amorphous gallium-zinc oxide (2:1 Ga:Zn), O atom (bonded to 2 Ga and 1 Zn; 2.19 Å from the defect) at an O vacancy holding one H (charge -1; as H on metal; the missing O was bonded to 2 Ga and 2 Zn; nearest metals Ga at 1.1 Å, Ga at 1.7 Å, Zn at 2.5 Å, Ga at 3.2 Å and Zn at 3.4 Å) / DFT (r2SCAN) (remark: not checked against measurements; a learned potential made the glass; metals trap two of the electrons, and in HSE06 such forms are almost never as stable as charge +1; includes a lasting rearrangement of the glass; without the cell's charged background, about 0.2 eV higher per unit of positive charge; with the core hole its sign may differ) / initial-state chemical shift of the O 1s binding energy from its mean in the defect-free film: -0.01 eV / initial-state O 1s core-level binding energy shift relative to the same atom in the defect-free structure: 0.27 eV